Calculated properties

La₂MgRh₄As₃ (lanthanum magnesium rhodium arsenide) (space group P4̄m2) by r²SCAN -> 400–700 nm absorption cross section per volume of a sphere in water in the small-particle limit 14 μm²/μm³, 700–1350 nm absorption cross section per volume of a sphere in water in the small-particle limit 6.7 μm²/μm³